the gas-phase dissociation Cr(CO)4(PH3) → Cr(CO)3(PH3) + CO by ωB97M-V//ωB97X-D3(BJ) (remark: not checked against measurements) -> bond dissociation energy at 0 K 1.57 eV
As substituting for Si at the coincidence interface of tetragonal MoSi2(110) with Ru(0001), substituting for Si 1.2 Å from the interface plane, one solute atom per 1.24 nm², matched at 7:19 surface cells, rotated by 4.2°, Ru strained by 1.6% and 1.3% by r2SCAN meta-GGA (remark: not checked against measurements; an idealized interface, with no sites tried inside the Ru) -> energy of the segregated solute minus that of the solute on a substitutional site in bulk MoSi2 -0.37 eV
hydroxylated wurtzite ZnO(0001), with 5.6 bridging OH per nm², O atom (in HOZn; bonded to H and Zn, and to Zn of the surface) of the adsorbed product of the step O-ZnEt* + OH → O-Zn(OH)* + Et (earlier: ZnEt2 binds at O-H and loses Et as C2H6), coverage 0.92 per nm² by HSE06 ΔSCF on r²SCAN+rVV10 geometries (remark: not checked against measurements; the slab has an unscreened polarization field; the product may have lower forms) -> O 1s CLS relative to O coordinated to 2 H in an isolated H2O molecule -5.10 eV
reaction MoCp(CO)2(NO)* → Mo(CO)2(NO)* + (Cp)* on Mo(321) precovered with 6.6 CO per nm², 1.67 nm² cell by r²SCAN+rVV10//rev-vdW-DF2 (remark: the same calculation in rev-vdW-DF2 missed its lab check on clean surfaces' barriers; the layer rearranges into a higher form than its reference, and a lower one may exist; only an estimate, as no saddle converged) -> reaction barrier measured from the adsorbed reactant 3.83 eV, TS energy vs. gas-phase reactant -1.68 eV
amorphous Ga-Zn oxide (Ga:Zn = 2:1), O atom (bonded to 3 Ga; 3.49 Å from the defect) at an O vacancy (charge +2; the missing O was bonded to 2 Ga and 2 Zn; nearest metals Ga at 2.1 Å, Zn at 2.2 Å, Ga at 2.4 Å, Ga at 3.5 Å and Zn at 3.5 Å) by HSE06 on r²SCAN geometries (remark: such values missed their lab check; a learned potential made the glass; includes a lasting rearrangement of the glass) -> ¹⁷O NMR quadrupolar coupling parameter C_Q 4.97 MHz
InGaZnO4 (amorphous, 6.9 surface OH per nm²), Cl atom (in Cl2HOTi; bonded to Ti; one of 2 alike) of the adsorbed product of the step O-TiCl3* + H2O → O-TiCl2(OH)* + HCl (earlier: TiCl4 binds at O-H and loses Cl as HCl), coverage 0.86 per nm² by PBEsol ΔSCF on r²SCAN+rVV10 geometries (remark: its lab check passed, but had no case like this; one small patch, and a learned potential made the glass; the surface is metastable, as it has a lower form; the product may have lower forms) -> EB(Cl 2p3/2) (adsorbate-free surface E_vac = 0, calibrated to one experimental line) 203.43 eV
H2O2-mediated Ga-N cleavage of cluster Ga(OH)F(H2O)-NHGa(OH)2(H2O) (modelling GaN) in aqueous solution, O-O bond kept, 3 further explicit waters, etchant at 1 mol/L, a path on which the metal first binds the new group by LC-ωPBE-D3(BJ)/SMD//B3LYP-D4 (remark: this method missed its lab check; the metal has fewer neighbors than in many solids, so may react far more easily than its film; the metal may hold too few waters; ωB97M-V's barriers on metals are below measured ones; forms with a further bridge, which can be much lower, were left out) -> ΔG‡(25 °C, largest rise from reactants or any earlier minimum) 77.0 kJ/mol, lg(k/s⁻¹) per bond from Eyring theory at 25 °C and c(etchant) = 1 mol/L -0.7
amorphous Ga-Zn-O with Ga:Zn = 1:2, Ga atom (bonded to 4 O; 3.57 Å from the defect) at an O vacancy with one H 4.0 Å away (charge -1; as H on metal; the missing O was bonded to 1 Ga and 2 Zn; the metals nearest to the vacant site are Zn at 1.4 Å, Zn at 1.7 Å, Ga at 2.1 Å, Ga at 3.1 Å and Zn at 3.2 Å) by r2SCAN meta-GGA (remark: not checked against measurements; a learned potential made the glass; metals trap two of the electrons, and in HSE06 such forms are almost never as stable as charge +1; without the cell's charged background, about 0.2 eV higher per unit of positive charge; with the core hole its sign may differ) -> initial-state ΔBE(Ga 1s) vs. the Ga mean in the defect-free film 0.03 eV, change in the atom's initial-state Ga 1s binding energy on introducing the defect 0.04 eV
O interstitial in amorphous In-Ga-Zn-O (In:Ga:Zn = 4:1:1), Fermi level at the conduction band minimum, against ½O2 by HISS (remark: a learned potential made the glass; not checked against measurements, and a related check on crystals missed) -> standard deviation of the formation energy over sites, charge state -2 0.35 eV
the reaction Ru(acac)2(CO)2* → Ru(acac)2(CO)* + CO* on Al-terminated RuAl(100) precovered with 11.2 H per nm², 1.61 nm² cell, acac: acetylacetonate by r²SCAN+rVV10//rev-vdW-DF2 (remark: the same calculation in rev-vdW-DF2 missed its lab check on clean surfaces' barriers; any barrier to entering the layer is left out) -> TS energy vs. gas-phase reactant -4.30 eV
adlayer of vtms on Al/Cu-terminated η2-CuAl(001) (axes b < c < a), 1.23 nm² cell, vtms: vinyltrimethylsilane, SiC5H12 by RPBE//rev-vdW-DF2 (remark: not checked against measurements) -> average E_ads at 0.8 adsorbates/nm², negative for exothermic adsorption -0.66 eV, average E_ads at 1.6 adsorbates/nm², negative for exothermic adsorption -0.58 eV, average E_ads at 2.4 adsorbates/nm², negative for exothermic adsorption -0.32 eV, average E_ads at 3.2 adsorbates/nm², negative for exothermic adsorption 0.38 eV
amorphous In-Ga-Zn oxide (In:Ga:Zn = 3:2:1), O atom (bonded to 3 In; 1.57 Å from the defect) at interstitial H (charge -1; as a hydroxyl; nearest metals Ga at 2.3 Å, In at 2.5 Å, Ga at 2.5 Å, In at 2.6 Å and In at 2.9 Å) by HSE06 on r²SCAN geometries (remark: such values missed their lab check; a learned potential made the glass; metals trap two of the electrons, and in HSE06 such forms are almost never as stable as charge +1; includes a lasting rearrangement of the glass) -> ¹⁷O NMR quadrupolar coupling parameter C_Q 4.14 MHz
a shorted capacitor of polar (Pca21) Hf0.5Zr0.5O2 (001) between Ti-ended TiN(111) electrodes, 8 cation planes thick, ordered alloy, rock-salt TiN strained to fit the film, single domain, polarization counted from cubic fluorite, with Si in place of all the outermost cations at its top interface by RPBE on r²SCAN+rVV10 geometries (remark: not checked against measurements; an interface reacted; such voltages were far off in lab checks, mostly with the wrong sign) -> built-in potential Vbi (n-type Schottky barrier at the top electrode minus that at the bottom, at D = 0) 0.45 V
otherwise clean GaAs(001)-β2(2×4), reaction Ga(C2H5)2* → GaC2H5* + H* + C2H4(g) (β-hydride elimination; the group's β H atom goes to a surface As atom that is two bonds from its site) at a threefold atom at the trench's edge and the dimer atom that it bears (Ga-H and As-Ga(C2H5)2), 2.55 nm² cell by HSE06-D3(BJ)//r²SCAN+rVV10 (remark: not checked against measurements; the initial surface has a lower form) -> reaction energy to the separated products 2.27 eV, ΔE(ads. products), pre-desorption reaction energy 1.76 eV
unmodified ZrO2(-111) in the monoclinic phase, ordered monolayer of the sulfonic acid C6H6O3S (R-SO3H → RSO3* + H*, R = phenyl, H* on a surface anion), 4.51 molecules per nm², 2 per cell by optB88-vdW on rev-vdW-DF2 geometries (remark: not checked against measurements) -> reaction energy per molecule relative to the uncoated surface and gas-phase molecules (negative = favorable) -2.75 eV
monoclinic hafnium(IV) oxide (space group P21/c), Ta_Hf-Ba_Hf complex, in its lowest form at each charge by r2SCAN meta-GGA (remark: the spin is unsure; the pair may not be bound; the supercell may bias an open shell's anisotropy; not checked against measurements) -> min eig(Pij), elastic dipole tensor, q = -3, EF − E_VBM = 0 (positive for expansion) 20.3 eV, intermediate principal component of the defect elastic dipole in charge state -3, Fermi energy at the valence-band maximum, positive for a defect that expands the host 26.2 eV, highest principal component of the elastic dipole tensor, P_max (charge state -3, Fermi level at the valence band maximum, positive for expansion of the host) 40.8 eV
gold dialuminide (AuAl2) (space group Fm-3m), free-standing 1.73 nm thick (111) film, 15 atomic layers, both faces Al-terminated and cut 0.87 Å above the next Au layer, 300 K, current along [10-1] by r2SCAN meta-GGA (remark: not checked against measurements) -> Sharvin conductance per unit width 13.5 G₀/nm, specific ballistic conductance Gb/A 0.604 ×10¹⁵ S/m², conductance per unit cross section relative to bulk in the ballistic limit 0.848, (σ/τ)/(σ/τ)_bulk at equal constant τ 0.692
sapphire (aluminum(III) oxide), As_O, net spin 1 μB at charge +2 and 0 μB at charge +1 by HISS (remark: one charge is never the lowest (negative U); this method missed its lab check) -> (2+/+) CTL above the VBM 3.60 eV, (2+/+) CTL below the CBM 5.85 eV
zinc monoselenide (ZnSe), Ge_Zn, net spin 0 μB at charge +2 and 1 μB at charge +1 by DD-r²SCAN (remark: such values missed their lab check) -> vertical emission energy for radiative electron capture at charge state +2 0.95 eV, vertical electron photoionization energy of the defect in charge state +1 2.15 eV, vertical emission energy for recombination of a valence band hole with the defect in charge state +1 0.66 eV, vertical absorption energy for exciting a valence band electron to the defect at charge +2 1.86 eV
A-type lanthanum sesquioxide, Y_La-Si_La complex, charge 0, spin 1/2, about Cs symmetry, nucleus: O with 1 Y at 2.19 Å and 3 La at 2.35 to 2.43 Å, 2.19 Å from the atom with the most spin, mean of 2 alike by r²SCAN on HSE06 geometries (remark: this charge is never the stable one) -> e²qQ/h for ¹⁷O 0.76 MHz, atomic spin population (Voronoi partitioning) 0.073 electrons
β-Ga2O3(010), hydroxylated, terminal OH 5.8 nm⁻², bridging OH 5.8 nm⁻², reaction O-GaEt2* + N2O → O-GaEt(OEt)* + N2 (oxidant's insertion; following O-H* + GaEt3 → O-GaEt2* + C2H6; the grafted Ga is bonded to one O and one OH of the surface), 1.37 nm² cell by transition-state theory on HSE06-D3(BJ)//r²SCAN+rVV10 (remark: not checked against measurements) -> base-10 logarithm of the per-site rate (s⁻¹, per free site) of barrier crossing from the gas at 1 Torr and 100 °C -24.2, base-10 logarithm of the per-site rate (s⁻¹, per free site) of barrier crossing from the gas at 1 Torr and 200 °C -18.4, base-10 logarithm of the per-site rate (s⁻¹, per free site) of barrier crossing from the gas at 1 Torr and 300 °C -14.6, base-10 logarithm of the per-site rate (s⁻¹, per free site) of barrier crossing from the gas at 1 Torr and 400 °C -11.9, common logarithm of the rate constant in s⁻¹ for the adsorbed reactant to cross the barrier at 100 °C -18.0, common logarithm of the rate constant in s⁻¹ for the adsorbed reactant to cross the barrier at 200 °C -11.5
α-cristobalite SiO2(101) slab bearing 4.9 single silanols (≡Si-OH) per square nanometer of surface, band of the Si-O stretch of OH bonded to Si (one mode per cell) at the reacting site after the step O-H* + Hf(NEt2)4 → O-Hf(NEt2)3* + HNEt2, 1.6 nm² cell by DFT (PBEsol) (remark: not checked against measurements; the product may have lower forms; rough, from few k-points) -> integrated IR absorption intensity per cell, summed over both in-plane polarisations 140 km/mol
Si monovacancy in the vicinity of the Si0.75Ge0.25(001)/SiO2 interface with Si0.75Ge0.25 biaxially strained to the Si lattice parameter, 7.8 Å into the Si0.75Ge0.25 from interface 1, at a site bonded to 1 Ge + 3 Si by HSE06 hybrid DFT (remark: one site in one model; this method missed its lab check) -> A_iso(29Si) of the atom with the highest spin population, q = +1 -107.3 MHz
one W atom adsorbed on the Cu(110) slab with an applied equibiaxial tensile strain of 1.5% by transition-state theory on PBEsol with r²SCAN+rVV10's prefactor (remark: not checked against measurements; the adatom is metastable, as it's lower once it enters or rearranges the surface; functionals disagree on its spin; the prefactor is assumed, and may be tenfold off) -> exchange rate per path with a surface atom at 25 °C 2.7e+10 s⁻¹, exchange rate per path with a surface atom at 100 °C 6.9e+10 s⁻¹